[DFT-r2SCAN] orthorhombic BaMg4Ag (space group Pmma): density = 3.41 g/cm³, energy above competing phases = 26 meV/atom, cohesive energy = 2.08 eV/atom, states at Fermi level = 0.66 per eV per atom